Crystal; Symmetry; Case; Method; Density of states within about 0.2 eV of the Fermi level [states/eV per atom]; Energy relative to the unstrained cell [meV/atom]; Mean in-plane stress, positive in tension [GPa]
rhombohedral ordered InAs0.2Sb0.8; R3m, No. 160; +4.5% (0001) biaxial strain; optB88-vdW; 0.105; 31.89; 2.953